First-principles data

wurtzite Ga₀.₇₅Sc₀.₂₅N doped with 8.33% In on the cation sites, stress-free, one quasi-random Ga32Sc12In4N48 cell, single domain
functional: DFT (LDA)
remark: not checked against measurements
piezoelectric coefficient e33: 1.58 C/m²
piezoelectric coefficient e31: -0.55 C/m²
piezoelectric coefficient e15: -0.31 C/m²
effective thin-film piezoelectric coefficient e31,f: -1.30 C/m²

pristine RuAl(110), C atom (bonded to O and Co; one of 3 alike) of intact adsorbed dicobalt hexacarbonyl tert-butylacetylene, coverage 1.00 per nm²
functional: RPBE ΔSCF on r2SCAN+rVV10 geometries
remark: not checked against measurements; at best metastable, as a reacted form is lower
core-level C 1s binding-energy shift (relative to C bonded to O and Co in gaseous CCTBA, after adding the adsorbate-free surface's work function): -2.06 eV

thermal atomic layer deposition of rhodium on Rh(111) from (1,3-butadiene)(cyclopentadienyl)rhodium with HI as the first co-reactant and H₂ as the second, doses: 10 Pa for 2 s then 100 Pa for 10 s then 100 Pa for 10 s, with 5 s purges
functional: a mean-field microkinetic model on rev-vdW-DF2 (worse than guessing on published processes)
remark: this model missed its lab check; the precursor already loosens a ligand as it lands; the model has no sink for the precursor's carbon, so any that stays limits growth; no sign that the precursor is stable; the precursor may go on decomposing, so the real window may end far lower; the film may be impure; by-products leave only because the model's crowding weakens their binding; the window has gaps
upper temperature limit of the ALD window (scanned from 50 to 400 °C): 400 °C

one Zn atom on free-standing monolayer 1T-PtS2 with two S vacancies, one in each face and as close as they can be
functional: RPBE on r2SCAN+rVV10 geometries
remark: not checked against measurements; the empty opening is metastable
energy barrier for passing through the monolayer from its lowest-energy site: 1.36 eV

amorphous Si3N4 with 4.3 NH2 and 4.3 NH per nm², reaction [C4H10N]H* + RuO4 → [C4H10N]ORuO2(OH)* at a full inhibitor layer of butylamine (bound by BuNH2 → C4H11N*; 1.7 per nm²), 1.16 nm² cell
functional: optB88-vdW//r2SCAN+rVV10
remark: not checked against measurements; its edge-sharing tetrahedra may be unusually reactive; one patch of a glass that a learned potential made; the slab has a lower form
ΔE_r for forming the adsorbed products from the non-interacting reactants: -1.98 eV

diamond cubic Si (space group Fd-3m), interstitial C next to interstitial H, charge 0, C1 symmetry, atom: the defect's C, with 1 H and 3 Si as neighbours
functional: DFT-r2SCAN
Einstein frequency along the stiffest axis (all other atoms fixed): 897 cm-1
second-highest vibrational wavenumber from the single-atom partial Hessian (all other atoms frozen): 766 cm-1
Einstein wavenumber along the softest principal axis (all other atoms fixed): 660 cm-1

bixbyite Y₂O₃, Au at an interstitial site (Auᵢ), with the pure elements as reservoirs
functional: rev-vdW-DF2 with HSE06 band edges
remark: a lower state may be missing; not checked against measurements
formation energy ΔE_f with the Fermi level at the center of the bandgap: 4.38 eV
stable charge state q at midgap E_F: 1 e

bare TiN(100), O atom (bonded to C, and to Ti of the surface; accepting an H bond from O) of intact adsorbed hexafluoroacetylacetone (enol), coverage 0.86 per nm²
functional: RPBE ΔSCF on r2SCAN+rVV10 geometries
remark: its lab check passed, but had no case like this; at best metastable, as a reacted form is lower
oxygen 1s electron binding energy below the Fermi level after calibration against a single experimental peak: 531.42 eV

gas-phase reaction Sn(OMe)4 + HF → SnF(OMe)3 + MeOH
functional: transition-state theory on ωB97M(2)//PBE0-D3(BJ)
remark: not checked against measurements; the saddle lies below the separated products; the reactants first form a complex; the barrier from the reactants' complex may be much higher
log10 k_eff (s⁻¹) per molecule at 100 Pa co-reactant pressure and 200 °C: 6.1
log10 k_eff (s⁻¹) per molecule at 100 Pa co-reactant pressure and 300 °C: 5.5
log10 k_eff (s⁻¹) per molecule at 100 Pa co-reactant pressure and 400 °C: 5.1

InGaZnO₄ (space group #10), O-Al pair (Oᵢ–Al_Zn), with its cations ordered, in its lowest form at each charge
functional: DD-r2SCAN
remark: not checked against measurements
V_rel (q = -1, E_F = VBM): 4.5 Å³
relaxation volume in charge state -1 with the Fermi level at the conduction band minimum: 0.8 Å³
sensitivity of the defect formation energy to biaxial tensile strain in the (001) plane, charge state -1, electron chemical potential at the VBM: -273 meV/%
first derivative of the defect formation energy with respect to tensile strain, [100] uniaxial stress, q = -1, Fermi level pinned at the top of the valence band: -95 meV/%

180° wall between polar domains on the (314̄0) plane of wurtzite ZnSe, an IDB* with a kink every 3½ cells, whose step moves those kinks, at +3% biaxial strain across the polar axis
functional: HSE06 on r2SCAN+rVV10 geometries
remark: not checked against measurements
γ_DW: 104.2 mJ/m²
energy barrier for domain-wall motion by one step, per unit area: 49.9 mJ/m²

Al at the coincidence interface of Rh(111) with bcc Ta(110), one solute atom per 0.75 nm², matched at 6:5 surface cells, rotated by 19.5°, Ta strained by -0.4% and -2.4%
functional: DFT-r2SCAN
remark: this method missed its lab check; an idealized interface, with no sites tried inside the Ta; the host has moments that may be an artifact; the conductor would break within itself first
change in Griffith work of interfacial separation per solute atom (Rice-Wang, negative if embrittling), solute on the tantalum fracture surface: 1.91 eV
work of separation with solute minus that without, per area (solute on the Ta side of the fracture): 0.41 J m⁻²

LaCu₄P₃ (space group #129), r2SCAN structure
functional: PBEsol + Boltzmann transport with a constant mean free path
remark: not checked against measurements
transverse orbital magnetoresistance Δρ/ρ at Bλ = 100 T nm (averaged over three axes): 4.8 %
transverse orbital magnetoresistance Δρ/ρ at Bλ = 1000 T nm (averaged over three axes): 77 %
three-axis-averaged longitudinal orbital magnetoresistance at Bλ = 100 T·nm: 1.1 %
three-axis-averaged longitudinal orbital magnetoresistance at Bλ = 1000 T·nm: 12 %

calcium-doped ZrO₂ in the polar Pca2_1 phase, Ca on 3.12% of cation sites with compensating V_O on 1.56% of O sites, (111) film at -1% biaxial strain, one quasi-random Zr31CaO63 cell, lowest unconstrained path found for polarization reversal in 32 formula units
functional: HSE06 on r2SCAN+rVV10 geometries
theoretical band gap E_g (at the transition state): 5.42 eV

a-HfO₂ with 6.7 F/nm², ligand transfer F* + SOCl2 → Cl* + SOFCl, which hands Cl to a top Hf atom (originally bonded to 5 F and 1 O), 1.19 nm² cell
functional: transition-state theory on HSE06-D3(BJ)//r2SCAN+rVV10
remark: r2SCAN+rVV10 missed its lab check on barriers; a higher saddle may lie on the way; a lower path may exist; one patch of a glass that a learned potential made; the barrier may be largely the molecule's release from another site; the surface is metastable, as it has a lower form
log10 of the rate per vacant site in s⁻¹ for barrier crossing from the gas phase, 1 Torr and 150 °C: -6.2
log10 of the rate per vacant site in s⁻¹ for barrier crossing from the gas phase, 1 Torr and 250 °C: -4.9
log10 of the rate per vacant site in s⁻¹ for barrier crossing from the gas phase, 1 Torr and 350 °C: -3.9
log10 of the kinetic constant in s⁻¹ for the adsorbed molecule passing over the barrier at 150 °C: -6.1
log10 of the kinetic constant in s⁻¹ for the adsorbed molecule passing over the barrier at 250 °C: -2.5
log10 of the kinetic constant in s⁻¹ for the adsorbed molecule passing over the barrier at 350 °C: 0.0

amorphous Al₂O₃ with 7.2 OH per 100 Å² of surface, RuO4 adsorbed, 1.11 nm² cell
functional: HSE06-D3(BJ)//r2SCAN+rVV10
remark: not checked against measurements; includes a surface proton's move; one patch of a glass that a learned potential made; the slab has a lower form
E_ads of the molecule (negative = bound): -0.92 eV

gaseous IrCp(C2Me2), name: (2-butyne)(cyclopentadienyl)iridium
functional: binary-encounter-Bethe (BEB) theory on Hartree-Fock orbitals with an ωB97M-V threshold
remark: not checked against measurements; Hartree-Fock's electronic state may differ from DFT's
total EI cross section (50 eV): 25.5 Å²
total EI cross section (70 eV): 26.8 Å²
total EI cross section (100 eV): 26.0 Å²
total EI cross section (200 eV): 20.6 Å²
total EI cross section (500 eV): 12.1 Å²
total EI cross section (1000 eV): 7.33 Å²

amorphous In-Zn oxide (In:Zn = 1:3), O atom (neighbours Zn at 1.91 Å (which has 4 O), Zn at 1.91 Å (4 O), Zn at 1.94 Å (4 O), Zn at 2.05 Å (5 O)), defect-free, quenched sample 4, 1 eV broadening, energy scale calibrated to ZnO's measured peak
functional: r2SCAN with a full core hole
remark: such values missed their lab check; a learned potential made the glass
onset energy of the oxygen K-edge NEXAFS spectrum at the 0.25 Mb level: 532.49 eV
E_centroid (O K-edge XAS, 528–548 eV): 538.79 eV
position of the 1st of 3 absorption peaks at the O K edge: 534.7 eV
hν at the 2nd of 3 O K-edge absorption maxima: 536.6 eV
hν at O K-edge XAS peak 3 of 3: 543.1 eV

gas-phase reaction ZnH(NEtMe) → Zn(NEtMe) + H
functional: a collision-limit estimate on ωB97M(2)//PBE0-D3(BJ)
remark: not checked against measurements
log10(k∞,max/s⁻¹) at 200 °C: -21.3
log10(k∞,max/s⁻¹) at 300 °C: -14.6
log10(k∞,max/s⁻¹) at 400 °C: -9.9

a-In–Ga–Zn–O with cation ratio In:Ga:Zn = 10:1:1, O atom (neighbours In at 2.14 Å (which has 6 O), Zn at 2.15 Å (5 O), In at 2.17 Å (6 O), In at 2.18 Å (4 O); 2.97 Å from the defect) at an O vacancy holding one H (charge 0; as H on metal; the missing O was bonded to 4 In; nearest metals In at 1.9 Å, In at 2.3 Å, Zn at 2.6 Å, In at 2.8 Å and In at 2.9 Å)
functional: DFT-r2SCAN
remark: a learned potential made the glass; it may ionize in a larger cell; this form is never the stable one in HSE06
integrated s spin density within the atom's PAW sphere: 0.005 electrons
n_p↑ − n_p↓ within the atomic PAW sphere: 0.058 electrons

Sn_In with added H near the a-HfO₂/a-In₂O₃ interface, 3.0 Å into the amorphous In2O3 from interface 1
functional: DFT-HSE06
remark: one site in one model; includes a wider rearrangement of the stack; not checked against measurements
passivation energy with respect to molecular H₂ for E_F at midgap of amorphous In₂O₃ (exothermic < 0): -2.26 eV

pristine cobalt (0001) substrate, surface Co atom (bonded to 9 Co, and to F and Mo of the adsorbate; level with the adsorbate-free surface's top heavy atom) beside reacted MoF6 (split into F5Mo (on Co) and F (on Co)), coverage 1.19 per nm²
functional: RPBE ΔSCF on r2SCAN+rVV10 geometries
remark: its lab check passed, but had no case like this; other products may be lower; about the mean of a spin-split line
Co 2p3/2 binding energy shift relative to the substrate peak: -0.11 eV

a-In–Ga–Zn–O with cation ratio In:Ga:Zn = 5:1:3, O atom (bonded to 2 Ga and 1 Zn at 1.79 to 1.94 Å), defect-free, quenched sample 4
functional: DFT-r2SCAN
remark: such values missed their lab check; a learned potential made the glass
¹⁷O quadrupole coupling constant (C_Q): 5.86 MHz
EFG tensor asymmetry: 0.14

Al3Zr (space group Pm-3m), antisite disorder, long-range order parameter 0.74, where 1 is ordered and 0 random
functional: DFT-PBEsol
closest Zr···Zr contact: 2.76 Å
minimum Zr–Al nearest-neighbor distance: 2.75 Å
closest Al···Al contact: 2.71 Å

monoclinic ZrO₂ (space group #14), Cl substitutional on O (Cl_O), charge +2, spin 1/2, on the O site with 3 Zr at a mean 2.09 Å, about C1 symmetry, nucleus: O with 3 Zr at 2.06 to 2.15 Å, 2.66 Å from the atom with the most spin
functional: DFT-HSE06
remark: this charge is never the stable one
smallest-magnitude principal value of the ¹⁷O hyperfine tensor: 0.89 MHz
oxygen-17 hyperfine interaction tensor eigenvalue with the middle absolute value: 1.07 MHz
largest-magnitude principal value of the ¹⁷O hyperfine tensor: -15.3 MHz
core spin-polarisation contribution to A_iso(¹⁷O): 4.42 MHz

an isolated pair of neutral Be and Cd atoms, lowest electronic state found, relative to the separate atoms
functional: scalar-relativistic ωB97M-V
remark: not checked against measurements
potential energy of interaction with the atoms 0.4 Å apart: 776.6 eV
potential energy of interaction with the atoms 0.45 Å apart: 567.1 eV
potential energy of interaction with the atoms 0.5 Å apart: 426.6 eV
potential energy of interaction with the atoms 0.6 Å apart: 256.1 eV
potential energy of interaction with the atoms 0.7 Å apart: 157.4 eV
potential energy of interaction with the atoms 0.8 Å apart: 96.30 eV

W substituting for Si at the (110) twin boundary in MnP-type NiSi, 2.94 solute atoms per nm²
functional: LAK + Landauer transport
remark: the same calculation in r2SCAN missed its lab check on pure metals' clean boundaries; may not be converged
solute-induced increase in specific grain boundary resistance: 0.82 fΩ m²
RA: 2.00 fΩ m²
R̄: 54.6 %
areal Landauer conductance: 0.2724 ×10¹⁵ S/m²

acidic Si–C hydrolysis (cluster: SiF₃-CH₃, model for: low-k SiCOH, etchant: aq. H₃O⁺), 1 further explicit water, etchant at 1 mol/L, associative path
functional: ωB97M-V/C-PCM//B3LYP-D4
remark: this method missed its lab check; with so few waters the separated reactants lie too high, so the etchant seems too reactive
Gibbs energy change ΔG for forming the prereaction complex from the separated reactants at 25 °C: 38.6 kJ/mol
G(adduct intermediate) − G(separated reactants) at 25 °C: 84.4 kJ/mol
Gibbs energy of the second transition state relative to the separated reactants (Si-O forms, Si-C breaks and H transfer, 25 °C): 205.8 kJ/mol

gas-phase reaction PH2(SH) → PH2 + SH
functional: a collision-limit estimate on ωB97M(2)//PBE0-D3(BJ)
remark: not checked against measurements
log10(k∞,max/s⁻¹) at 200 °C: -13.5
log10(k∞,max/s⁻¹) at 300 °C: -8.1
log10(k∞,max/s⁻¹) at 400 °C: -4.3

gaseous CH3C(CH2)CH3, 10 Pa in 100 Pa of N2
functional: unimolecular rate theory on ωB97M(2)//PBE0-D3(BJ)
remark: the same calculation in ωB97M-V missed its lab check on main-group rates; faster routes may be missing
log10 of the upper limit to the total single-step unimolecular decomposition rate in s⁻¹ at 100 °C: -34.7
log10 of the upper limit to the total single-step unimolecular decomposition rate in s⁻¹ at 200 °C: -23.7
log10 of the upper limit to the total single-step unimolecular decomposition rate in s⁻¹ at 300 °C: -16.4
log10 of the upper limit to the total single-step unimolecular decomposition rate in s⁻¹ at 400 °C: -11.3
T(k_tot,upper = 0.01 s⁻¹) for one-step unimolecular decomposition: 715 °C

BaPdSn₃ (space group #107), r2SCAN structure
functional: r2SCAN + spin-orbit coupling + Boltzmann transport with a constant relaxation time
remark: the same calculation in r2SCAN missed its lab check on Hall coefficients for a constant mean free path; a component's sign depends on the scattering that is assumed
ordinary low-field Hall coefficient R_H for B ∥ a at 295 K (negative for electrons): 3.02 ×10⁻¹⁰ m³/C
295 K low-field ordinary Hall coefficient (B along c, electrons negative, holes positive): 5.27 ×10⁻¹⁰ m³/C
ordinary R_H at 295 K (low-field limit, directional average, negative if electron-like): 3.77 ×10⁻¹⁰ m³/C

Nb (space group Im-3m), H migration by the interstitial mechanism, no tunneling
functional: r2SCAN + harmonic transition-state theory
remark: this method missed its lab check on activation energies; rough, as the barrier is comparable to kT
diffusion coefficient ratio D(²H)/D(¹H) at 100 °C: 0.65
diffusion coefficient ratio D(²H)/D(¹H) at 400 °C: 0.70
diffusion coefficient ratio D(²H)/D(¹H) at 800 °C: 0.71